According to r2SCAN meta-GGA, a dilute Os solute in D022 TiAl3 in I4/mmm has an Os solution enthalpy of -1.22 eV, a dissolution energy of osmium at saturation of 0.86 eV and a volume change per Os solute atom of -8.1 Å^3.